Simulation summary

Compound  Symmetry  System  Theory  Remark  Result
the reaction Mo((CH3)3CN)2Cl2* → Mo(CH3C(CH2)(CH3)N)((CH3)3CN)Cl2* + H* on Mo(110)  -  -  RPBE//rev-vdW-DF2  it probably has a faster way to split  E<sub>TS</sub> − E<sub>IS</sub>, with the adsorbed reactant as initial state 0.86 eV; E<sub>TS</sub> − E(gas-phase reactant) -1.46 eV
bulk ZnO  P63mc  etch reaction ZnO(s) + 2 HCl(g) + 2 N2H4(g) → ZnCl2(N2H4)2(g) + H2O(g)  ωB97M-V//r2SCAN+rVV10  only r2SCAN+rVV10 has a lab check's verdict; the last uptake includes an O atom's return to its site  energy change of the overall reaction per etched atom -1.99 eV